Computed values

amorphous SiO2 with 4.1 OH per nm², bis(ethylcyclopentadienyl)ruthenium adsorbed on a full inhibitor layer of 1,2,4-triazole (bound by triazole + OH* → C2H2N3* + H2O; 3.4 per nm²), 1.45 nm² cell | ωB97M-V//r2SCAN+rVV10 (remark: not checked against measurements; one patch of a glass that a learned potential made; the slab has a lower form) | molecular ΔE_ads (negative for binding): -0.90 eV
bare Ru(0001) slab, HfCl4 adsorbed on a full inhibitor layer of diethyl disulfide (bound by Et2S2 → 2 C2H5S*; 2.5 per nm²), in-plane cell area 1.57 nm² | rev-vdW-DF2//r2SCAN+rVV10 (remark: not checked against measurements; it binds more strongly between the inhibitors; the inhibitors move aside, over an unknown barrier) | molecular ΔE_ads (negative for binding): -0.43 eV
amorphous Si3N4 with 4.3 NH2 and 4.3 NH per nm², (1-ethyl-1,4-cyclohexadiene)(ethylbenzene)ruthenium adsorbed on a full inhibitor layer of acetylacetone (enol) (bound by Hacac + NH2* → C5H7O2* + NH3; 3.4 per nm²), less one molecule per cell,, 1.16 nm² cell | optB88-vdW//r2SCAN+rVV10 (remark: not checked against measurements; one patch of a glass that a learned potential made; the slab has a lower form) | molecular ΔE_ads (negative for binding): -1.12 eV
amorphous Al₂O₃ with 7.2 OH per 100 Å² of surface, Mo(CO)6 adsorbed on a full inhibitor layer of ethanethiol (bound by EtSH + OH* → C2H5S* + H2O; 4.5 per nm²), in-plane cell area 1.11 nm² | rev-vdW-DF2//r2SCAN+rVV10 (remark: not checked against measurements; one patch of a glass that a learned potential made; the slab has a lower form) | molecular ΔE_ads (negative for binding): -0.37 eV